Simulation summary

unsupported (011) nanosheet comprising 8 cationic layers of orthorhombic Pca21-Hf0.5Zr0.5O2, polar axis c, Hf and Zr in alternate planes, with 1 × (NH2⁻ added on the positive face and H⁺ added on the negative face) per 37 Å² cell / PBEsol on r²SCAN+rVV10 geometries (remark: not checked against measurements) / surface energy σ (mean of both faces, relative to the crystal and free NH3 at 0 K): 1.22 J/m² / relative energy (references: bulk monoclinic P21/c and free NH3, 0 K): 412.2 meV per cation / ΔE_bulk of the parent phase relative to the m-phase (P21/c): 55.2 meV per cation